Calculated properties

Within r²SCAN+rVV10 with HSE06 band edges, Fm-3m Na2S(111) on P4mm PbTiO3(100) is found to have a hole barrier from Na2S into PbTiO3 of 0.334 eV and an electron barrier from PbTiO3 into Na2S of 1.06 eV.
Within r2SCAN, barium titanium oxide (Ba3TiO5) (R3c, no. 161) is found to have an epitaxial strain on silicon (111) at the optimal symmetry-conserving lattice match of 1.5 %, a minimum matching area on Si(111) within 2% lattice mismatch of 51 Å², a misfit strain ε on Si(111) (optimal simple match with symmetry preserved) of 1.5 % and an epitaxial strain on Si(111) (best simple match) of 1.5 %.
intermetallic Ho2RuPt (Fm-3m, no. 225) was studied in r2SCAN, where its formation enthalpy equals -0.91 eV atom⁻¹.
BaAl2Te4(100) (P4/nbm)/TeO3(11-20) (R-3c) was studied in r²SCAN+rVV10, where its interface separation energy equals 2.36 J/m2, its shortest interatomic distance across the interface equals 1.71 Å and its interface dipole potential equals -1.05 eV.
intermetallic V4ZnAl (P4/mmm, no. 123) (partner: MgO(001), face: (0 0 1)) was studied in r²SCAN+rVV10, where its r2SCAN+rVV10 work of adhesion to MgO(001) equals 2.78 J/m2.
Within r²SCAN+rVV10, W(110) (Im-3m)/ZnV2O6(201) (C2/m) (remark: this method failed a lab check: work of separation) is found to have an interface separation energy of 2.59 J/m2.
TiSi2(111) (Fddd)/ZnSb2O6(100) (P42/mnm) was studied in r²SCAN+rVV10 (remark: this method failed a lab check: work of separation), where its interface separation energy equals 2.50 J/m2.
Fm-3m CaF2(111) on Fm-3m Rb2PtCl6(111) was studied in r²SCAN+rVV10 with HSE06 band edges, where its hole barrier from CaF2 into Rb2PtCl6 equals -1.59 eV and its electron barrier from Rb2PtCl6 into CaF2 equals 4.89 eV.
Within r²SCAN+rVV10 with HSE06 band edges, the MgS(100) (Fm-3m)/SrSb2O6(10-12) (P-31m) interface is found to have a hole barrier from MgS into SrSb2O6 of 2.33 eV and an electron barrier from SrSb2O6 into MgS of 1.31 eV.
scandium thallium oxide (Sc6Tl2O) (Fm-3m, no. 225) was studied in r2SCAN, where its formation enthalpy equals -0.96 eV atom⁻¹.
PbSe(100) (Fm-3m)/LaP(100) (Fm-3m) was studied in r²SCAN+rVV10, where its interface separation energy equals 1.24 J/m2, its shortest interatomic distance across the interface equals 2.94 Å and its interface dipole potential equals 0.956 eV.
ScAl3(100) (Pm-3m)/GeO2(100) (P42/mnm) was studied in r²SCAN+rVV10, where its shortest interatomic distance across the interface equals 1.77 Å and its interface dipole potential equals -1.79 eV.
intermetallic TiV (Pm-3m, no. 221) was studied in r2SCAN, where its highest magnetic moment on any atom equals 2.21 Bohr magnetons, its magnetic polarization J equals 0.00 T, its Fermi-level spin polarization magnitude equals 0.00 % and its FM stabilisation energy against the most favourable competing order equals -285 meV per magnetic atom.
the AgNbO3/BaSnO3 heterojunction (substrate: PrScO3(001)) was studied in a dielectric-dependent hybrid+SOC (remark: this method failed a lab check: barrier for electrons), where its electron barrier from AgNbO3 into BaSnO3 equals 0.0630 eV.
Within r²SCAN+rVV10, W(100) (Im-3m)/PdGe(101) (Pnma) is found to have an interface separation energy of 4.11 J/m2, a shortest interatomic distance across the interface of 2.49 Å and a contact potential difference (CPD) of -0.315 eV.
Within r²SCAN+rVV10, Fm-3m NaF(100) on Pc Ag2ZnSiS4(010) is found to have an interface separation energy of 0.284 J/m2, a shortest interatomic distance across the interface of 2.00 Å and an interface dipole potential of -1.31 eV.